Calculated properties

| Crystal | Space group | System | Theory | Result | expt. |
|---|---|---|---|---|---|
| HfPtS4 | C2/m | - | PET-MAD-S 1.6+D3(BJ) (machine-learned potential) | ΔH_f -1.1 eV atom⁻¹ | - |
| Pb2TiCrO6 | P4/mmm | - | PET-OMat-S (machine-learned potential) | lowest optical-branch frequency at the BZ center (negative for an imaginary mode) -134.0 cm^-1 | - |
| RbCdF3 | Pm-3m | - | LAK | ΔH_f -2.9 eV atom⁻¹ | - |
| Pb2AlNbO6 | P4/mmm | - | PBE | V/N 13 Å³/atom | - |
| hcp Co | P63/mmc | +0.8% biaxial strain in the (0001) plane | PBEsol | strain along the (0001) plane normal -0.414 % | - |
| 6H-ZnS | - | initial space group P63mc, form 2 | r2SCAN+D3(BJ) | ΔH_f -1.0 eV atom⁻¹ | ZnS (phase not stated): formation enthalpy -206 kJ/mol, or -1.07 eV/atom (298 K) |
| WMoS4 | - | sheet | r2SCAN | lowest optical-branch frequency at the BZ center (negative for an imaginary mode) 146.1 cm^-1 | - |
| HfWN2 | P-6m2 | - | PET-OMAD-S (machine-learned potential) | V/N 11 Å³/atom | - |